| Formula | Case | Method | Remark | net charge on the attacked Nb by Bader partitioning [e] | net Bader charge on the departing O [e] | Bader charge of the oxygen from the molecule [e] | Bader charge of the transferred hydrogen [e] |
|---|---|---|---|---|---|---|---|
| Nb$_2$O$_5$ (amorphous) | reaction Nb-O + CH3OH → Nb-OCH3 + H-O of one molecule with one Nb-O bond, pre-reactive complex, one site selected for low E$_{TS}$: d(Nb–O) = 3.39 Å, CN(attacked Nb) = 5 O, CN(leaving O) = 2 Nb, angles to the bond 113° and 134° | r2SCAN+rVV10 | a learned potential made the glass; other bonds change too | 2.78 | -1.09 | -1.25 | 0.67 |